First-principles data

At the DFT-PBEsol level, BiMoN3 in Cmcm (-3% biaxial strain in the (001) plane, other dimensions held) shows a strain-induced change in total energy of 26.48 meV per atom and an average in-plane stress (tensile positive) of -11.09 GPa.
At the r²SCAN+rVV10+SOC level, AgCuAl2Te4 in I-4 (+3% biaxial strain in (100), no Poisson relaxation) shows a strain-induced change in total energy of 17.55 meV per atom and an average in-plane stress (tensile positive) of 3.063 GPa.
According to DFT-r2SCAN, MgAl2GeN4 in I-42m (biaxial ε∥ = +3%, (100) plane) has a strain-induced change in total energy of 15.31 meV per atom and an average in-plane stress (tensile positive) of 7.226 GPa.
At the DFT-r2SCAN level, Mg2BeS3 in Cc (under +4.5% shear between [010] and [001]) shows a strain-induced change in total energy of 4.578 meV per atom and a σ_shear of 1.663 GPa.
According to DFT-PBEsol, α-cristobalite silica in P41212 (biaxial ε∥ = +1%, (110) plane) has a strain-induced change in total energy of 0.373 meV per atom and an average in-plane stress (tensile positive) of 0.398 GPa.
At the r²SCAN+SOC level, CsYSnCl6 in P312 (-2.25% biaxial strain in the (0001) plane, other dimensions held) shows a strain-induced change in total energy of 5.276 meV per atom and an average in-plane stress (tensile positive) of -1.037 GPa.
According to Hartree-Fock+SOC, CdHgZn2S4 in P-42m (+3.6% shear strain between [110] and [001]) has a strain-induced change in total energy of 3.676 meV per atom and a σ_shear of 1.333 GPa.
At the r²SCAN+D3(BJ)-ATM level, Ag2ZnSiS4 in Pc (biaxial ε∥ = +1.5%, (010) plane) shows a strain-induced change in total energy of 2.729 meV per atom and an average in-plane stress (tensile positive) of 1.425 GPa.
At the DFT-r2SCAN level, Na2GeN2 in I4/mmm (+1.5% biaxial strain in the (100) plane, other dimensions held) shows a strain-induced change in total energy of 2.929 meV per atom and an average in-plane stress (tensile positive) of 1.846 GPa.
At the rVV10 level, Sc2GeSb2Te7 in P-3m1 (+2% biaxial strain in (0001), no Poisson relaxation) shows a strain-induced change in total energy of 6.733 meV per atom and an average in-plane stress (tensile positive) of 1.617 GPa.
At the r²SCAN+D3(BJ) level, As2SSe2 in R-3m (biaxial ε∥ = -3%, (0001) plane) shows a strain-induced change in total energy of 19.08 meV per atom and an average in-plane stress (tensile positive) of -4.827 GPa.
At the DFT-r2SCAN level, LuAuGe in P63mc (+1% uniaxial strain parallel to [1-100]) shows a strain-induced change in total energy of 0.708 meV per atom and a uniaxial stress (tension positive) of 1.118 GPa.
At the DFT-r2SCAN level, Ca5B3O9F in Cm (+0.75% uniaxial strain along [010]) shows a strain-induced change in total energy of 0.286 meV per atom and a uniaxial stress (tension positive) of 0.974 GPa.
At the DFT-PBEsol level, AlSiCN in P3m1 (-2.4% uniaxial strain parallel to [11-20]) shows a strain-induced change in total energy of 7.878 meV per atom and a uniaxial stress (tension positive) of -10.13 GPa.
According to PET-OMAD-S (machine-learned potential), Nb2Co in I4/mcm (+3% biaxial strain in the (110) plane) has a strain-induced change in total energy of 12.32 meV per atom and an average in-plane stress (tensile positive) of 4.487 GPa.
At the DFT-PBEsol level, Ca2AuO2Br in R-3m (-4.5% biaxial strain in the (0001) plane) shows a strain-induced change in total energy of 32.71 meV per atom and an average in-plane stress (tensile positive) of -6.275 GPa.
At the WC level, delafossite YCuO2 in R-3m (biaxial ε∥ = -2%, (11-20) plane) shows a strain-induced change in total energy of 10.25 meV per atom and an average in-plane stress (tensile positive) of -5.492 GPa.
At the r²SCAN+D3(BJ) level, Ga2PbBr6 in R3 (biaxial ε∥ = -4.5%, (0001) plane) shows a strain-induced change in total energy of 13.59 meV per atom and an average in-plane stress (tensile positive) of -1.669 GPa.
At the DFT-r2SCAN level, yttrium niobate in P2/c (-1.2% uniaxial strain parallel to [100]) shows a strain-induced change in total energy of 1.365 meV per atom and a uniaxial stress (tension positive) of -2.963 GPa.
According to PET-OMat-S (machine-learned potential), ScNbMoGa in P4mm (biaxial ε∥ = +1%, (110) plane) has a strain-induced change in total energy of 2.333 meV per atom and an average in-plane stress (tensile positive) of 2.037 GPa.
At the PET-OMat-S (machine-learned potential) level, CaPtSiGe2 in I4mm (+2.4% biaxial strain in (110), no Poisson relaxation) shows a strain-induced change in total energy of 12.90 meV per atom and an average in-plane stress (tensile positive) of 4.126 GPa.
At the DFT-r2SCAN level, LiC2O2 in C2/m (+1% biaxial strain in the (010) plane) shows a strain-induced change in total energy of 0.719 meV per atom and an average in-plane stress (tensile positive) of 1.031 GPa.
At the PET-OMat-S (machine-learned potential) level, Ga3Al2P3Sb2 in Imm2 (biaxial ε∥ = -3%, (001) plane) shows a strain-induced change in total energy of 14.12 meV per atom and an average in-plane stress (tensile positive) of -3.264 GPa.
At the MACE-MPA-0+D3(BJ) (machine-learned potential) level, Sc2GaN3 in I4/mmm (+2% biaxial strain in the (001) plane) shows a strain-induced change in total energy of 8.250 meV per atom and an average in-plane stress (tensile positive) of 5.871 GPa.
According to MACE-MPA-0 (machine-learned potential), TiZn2Si in P4/mmm (biaxial ε∥ = +1%, (001) plane) has a strain-induced change in total energy of 2.057 meV per atom and an average in-plane stress (tensile positive) of 2.260 GPa.
At the DFT-PBEsol level, tellurium in P3121 (under +3% shear between [0001] and [1-100]) (remark: doubtful: it relaxed to a cell whose proportions differ from the given one's by over 8%) shows a strain-induced change in total energy of 4.311 meV per atom and a σ_shear of 1.467 GPa.
At the DFT-PBEsol level, Cd2HgSe3 in Cc (biaxial ε∥ = +1.5%, (001) plane) shows a strain-induced change in total energy of 3.159 meV per atom and an average in-plane stress (tensile positive) of 1.217 GPa.
According to DFT (LDA), In3AlNP3 in Cm (under +1.8% shear between [001] and [010]) has a strain-induced change in total energy of 0.850 meV per atom and a σ_shear of 0.739 GPa.
At the optPBE-vdW level, Hf2Mn3Ir in R-3m (biaxial ε∥ = -3%, (11-20) plane) (remark: not the ground state; doubtful) shows a strain-induced change in total energy of 30.78 meV per atom and an average in-plane stress (tensile positive) of -11.26 GPa.
According to SevenNet-l3i5+D3(BJ) (machine-learned potential), Cs4TlCl5 in I4 (-2.4% uniaxial strain along [100]) has a strain-induced change in total energy of 1.066 meV per atom and a uniaxial stress (tension positive) of -0.364 GPa.
According to DFT-r2SCAN, Na2CuAs in Cmcm (+2% uniaxial deformation along [001], cell otherwise fixed) has a strain-induced change in total energy of 1.651 meV per atom and a uniaxial stress (tension positive) of 1.237 GPa.
According to optB88-vdW, Ag2AlBS4 in I-4 (biaxial ε∥ = -1.5%, (001) plane) has a strain-induced change in total energy of 1.946 meV per atom and an average in-plane stress (tensile positive) of -1.096 GPa.